Computed values

According to SCAN+rVV10, a neutral hydrogen interstitial defect (H_i) in RhBa2 in P-3m1, #164 (in the barium-rich limit, using a cell of 27 atoms) (remark: doubtful: it includes the strain energy of another functional's geometry) has an E_f of -0.91 eV.